According to DFT-PBE, the (111) surface of Fe (space group Fm-3m) (9.8 Å film) (remark: doubtful: it includes the strain energy of another functional's geometry) has a surface formation energy of 2.72 J m-2. Measurements on Fe (phase not stated) find a mean surface energy of 2.1 J/m² (generally measured just below melting point).

At the PET-OMat-S (machine-learned potential) level, a (11-20) slab of gallium aluminum phosphide GaAl2P3 (space group P3m1, #156) (3.9 Å thick film) shows a surface formation energy of 0.67 J m-2.

At the DFT-PBE level, a (010) slab of hafnium silicate (HfSiO4) (space group Cmmm, #65) (6.6 Å thick film) shows a surface formation energy of 0.91 J m-2.

At the DFT (r2SCAN) level, the (010) surface of Y2Mn2AlSb (space group Amm2) (7.9 Å film) (remark: doubtful: it includes the strain energy of another functional's geometry) shows a surface formation energy of 1.37 J m-2.

According to DFT-PBEsol, the (110) surface of Mn2CuAl (space group Pmmm) (8.6 Å film) has a surface formation energy of 1.86 J m-2.

According to MACE-MPA-0 (machine-learned potential), a (010) slab of hafnium titanium silicide HfTiSi2 (space group P21/m, #11) (7.4 Å thick film) has a surface formation energy of 1.85 J m-2.

According to DFT (r2SCAN), a (11-20) slab of hafnium tantalum carbide HfTaC2 (space group R-3m, #166) (4.8 Å thick film) has a surface formation energy of 3.86 J m-2.

At the DFT (LDA) level, the (100) surface of TiTaSi2 (space group Immm) (3.6 Å film) (remark: doubtful: it includes the strain energy of another functional's geometry) shows a surface formation energy of 2.45 J m-2.